Calculated properties

Formula & Functional & Least direct gap by evGW0 [eV] \\
\hline
T2-MgAl₂C₂ & evGW0 from r2SCAN & 4.19 \\